First-principles data

amorphous gallium zinc oxide with an atomic Ga:Zn ratio of 2:1, O atom (bonded to 2 Ga and 1 Zn; 3.23 Å from the defect) at interstitial H (charge +1; as a hydroxyl; nearest metals Ga at 2.3 Å, Ga at 2.6 Å, Ga at 2.7 Å, Ga at 3.1 Å and Ga at 3.3 Å)
functional: r²SCAN
remark: such values missed their lab check; a learned potential made the glass; includes a lasting rearrangement of the glass
quadrupole coupling C_Q of ¹⁷O: 6.38 MHz
field-gradient asymmetry η: 0.26

amorphous indium gallium oxide with an atomic In:Ga ratio of 1:5, O atom (bonded to 3 Ga; 3.34 Å from the defect) at an O vacancy with one H 2.9 Å away (charge -1; as H on metal; the missing O was bonded to 4 Ga; the metals nearest to the vacant site are Ga at 1.4 Å, Ga at 1.5 Å, Ga at 2.4 Å, Ga at 3.5 Å and Ga at 3.8 Å)
functional: r²SCAN
remark: such values missed their lab check; a learned potential made the glass; metals trap two of the electrons, and in HSE06 such forms are almost never as stable as charge +1
quadrupole coupling C_Q of ¹⁷O: 6.73 MHz
field-gradient asymmetry η: 0.20

amorphous indium gallium oxide with an atomic In:Ga ratio of 2:1, O atom (bonded to 1 In and 2 Ga; 2.92 Å from the defect) at interstitial H (charge -1; as H on metal; nearest metals In at 1.8 Å, Ga at 2.5 Å, Ga at 2.8 Å, Ga at 2.9 Å and Ga at 3.0 Å)
functional: r²SCAN
remark: such values missed their lab check; a learned potential made the glass; usually not the lowest form at this charge; includes a lasting rearrangement of the glass
quadrupole coupling C_Q of ¹⁷O: 4.60 MHz
field-gradient asymmetry η: 0.75

amorphous indium zinc oxide with an atomic In:Zn ratio of 1:1, O atom (bonded to 3 In and 1 Zn; 3.05 Å from the defect) at an O vacancy (charge 0; the missing O was bonded to 2 In and 2 Zn; nearest metals Zn at 1.7 Å, In at 1.8 Å, In at 2.1 Å, Zn at 2.3 Å and Zn at 3.0 Å)
functional: r²SCAN
remark: such values missed their lab check; a learned potential made the glass
quadrupole coupling C_Q of ¹⁷O: -3.28 MHz
field-gradient asymmetry η: 0.85

a-In–Ga–Zn–O with cation ratio In:Ga:Zn = 1:4:1, O atom (bonded to 1 In and 3 Ga; 2.83 Å from the defect) at interstitial H (charge -1; as H on metal; nearest metals Ga at 1.7 Å, Zn at 1.8 Å, Ga at 2.8 Å, Ga at 3.0 Å and Ga at 3.1 Å)
functional: LAK on r²SCAN geometries
remark: such values missed their lab check; a learned potential made the glass; usually not the lowest form at this charge
quadrupole coupling C_Q of ¹⁷O: 2.21 MHz

a-In–Ga–Zn–O with cation ratio In:Ga:Zn = 5:1:3, O atom (bonded to 3 In and 1 Zn; 3.18 Å from the defect) at an O vacancy (charge +2; the missing O was bonded to 1 In and 3 Zn; nearest metals Zn at 2.2 Å, In at 2.2 Å, Zn at 2.3 Å, Zn at 2.3 Å and In at 2.8 Å)
functional: LAK on r²SCAN geometries
remark: such values missed their lab check; a learned potential made the glass
quadrupole coupling C_Q of ¹⁷O: -3.06 MHz

a-In–Ga–Zn–O with cation ratio In:Ga:Zn = 1:1:4, O atom (bonded to 1 In and 3 Zn; 3.83 Å from the defect) at interstitial H (charge +1; as a hydroxyl; nearest metals Zn at 2.3 Å, Ga at 2.6 Å, Ga at 2.7 Å, In at 2.9 Å and Zn at 2.9 Å)
functional: r²SCAN
remark: such values missed their lab check; a learned potential made the glass; the sign means little, as η is near 1
quadrupole coupling C_Q of ¹⁷O: -1.37 MHz
field-gradient asymmetry η: 0.97

amorphous gallium zinc oxide with an atomic Ga:Zn ratio of 1:5, O atom (bonded to 2 Ga and 2 Zn; 2.67 Å from the defect) at an O vacancy holding one H (charge -1; as H on metal; the missing O was bonded to 1 Ga and 3 Zn; nearest metals Ga at 1.6 Å, Zn at 1.7 Å, Zn at 2.1 Å, Zn at 2.2 Å and Zn at 3.0 Å)
functional: HSE06 on r²SCAN geometries
remark: such values missed their lab check; a learned potential made the glass; it may ionize in a larger cell; metals trap two of the electrons, and in HSE06 such forms are almost never as stable as charge +1
quadrupole coupling C_Q of ¹⁷O: 3.65 MHz

a-In–Ga–Zn–O with cation ratio In:Ga:Zn = 2:1:3, O atom (neighbours Zn at 1.99 Å (which has 4 O), Zn at 2.04 Å (4 O), Zn at 2.06 Å (4 O), In at 2.21 Å (5 O); 3.72 Å from the defect) at interstitial H (charge -1; as H on metal; nearest metals Zn at 1.7 Å, Zn at 1.7 Å, Zn at 2.5 Å, Zn at 2.7 Å and In at 3.0 Å)
functional: LAK on r²SCAN geometries
remark: such values missed their lab check; a learned potential made the glass; usually not the lowest form at this charge; includes a lasting rearrangement of the glass
quadrupole coupling C_Q of ¹⁷O: -0.91 MHz
field-gradient asymmetry η: 0.45

amorphous indium gallium oxide with an atomic In:Ga ratio of 1:1, O atom (bonded to 2 In and 1 Ga; 3.10 Å from the defect) at an O vacancy holding one H (charge -1; as H on metal; the missing O was bonded to 2 In and 1 Ga; nearest metals Ga at 1.5 Å, In at 1.8 Å, In at 2.3 Å, Ga at 3.0 Å and Ga at 3.3 Å)
functional: HSE06 on r²SCAN geometries
remark: such values missed their lab check; a learned potential made the glass; it may ionize in a larger cell; metals trap two of the electrons, and in HSE06 such forms are almost never as stable as charge +1
quadrupole coupling C_Q of ¹⁷O: 5.80 MHz

InGaZnO4 quenched into the amorphous state at 3 K ps⁻¹, O atom (bonded to 2 In and 2 Zn at 2.02 to 2.12 Å), defect-free, melt-quenched sample 6
functional: r²SCAN with semicore states
remark: such values missed their lab check; a learned potential made the glass
quadrupole coupling C_Q of ¹⁷O: 2.98 MHz

a-In–Ga–Zn–O with cation ratio In:Ga:Zn = 1:2:1, O atom (bonded to 1 In, 1 Ga and 1 Zn; 3.92 Å from the defect) at an O vacancy holding two H (charge 0; as two H on metals; the missing O was bonded to 2 In, 1 Ga and 1 Zn; nearest metals Zn at 2.1 Å, In at 2.2 Å, Ga at 2.3 Å, In at 2.4 Å and In at 3.3 Å)
functional: r²SCAN
remark: such values missed their lab check; a learned potential made the glass
quadrupole coupling C_Q of ¹⁷O: 3.70 MHz
field-gradient asymmetry η: 0.66

amorphous In-Zn oxide (In:Zn = 5:1), O atom (bonded to 4 In at 2.12 to 2.39 Å), defect-free, quenched sample 6
functional: LAK on r²SCAN geometries
remark: such values missed their lab check; a learned potential made the glass
quadrupole coupling C_Q of ¹⁷O: 1.91 MHz

amorphous In-Ga oxide (In:Ga = 1:2), O atom (bonded to 2 In and 1 Ga; 3.84 Å from the defect) at interstitial H (charge -1; as a hydroxyl; nearest metals Ga at 2.5 Å, In at 2.7 Å, Ga at 3.1 Å, In at 3.2 Å and Ga at 3.2 Å)
functional: r²SCAN
remark: such values missed their lab check; a learned potential made the glass; the structure isn't a minimum in HSE06; metals trap two of the electrons, and in HSE06 such forms are almost never as stable as charge +1; includes a lasting rearrangement of the glass
quadrupole coupling C_Q of ¹⁷O: 5.60 MHz
field-gradient asymmetry η: 0.38

a-In–Ga–Zn–O with cation ratio In:Ga:Zn = 3:2:1, O atom (of a hydroxyl; neighbours In at 2.20 Å (which has 6 O), In at 2.21 Å (5 O); H at 1.002 Å; 1.0 Å from the defect) at interstitial H (charge +1; as a hydroxyl; nearest metals In at 2.4 Å, In at 2.6 Å, Ga at 3.0 Å, In at 3.1 Å and In at 3.3 Å)
functional: LAK on r²SCAN geometries
remark: such values missed their lab check; a learned potential made the glass
quadrupole coupling C_Q of ¹⁷O: 4.77 MHz
field-gradient asymmetry η: 0.77

amorphous In-Ga-Zn oxide (In:Ga:Zn = 5:1:6), O atom (bonded to 1 Ga and 2 Zn at 1.82 to 1.94 Å), defect-free, quenched sample 6
functional: r²SCAN with semicore states
remark: such values missed their lab check; a learned potential made the glass
quadrupole coupling C_Q of ¹⁷O: 3.07 MHz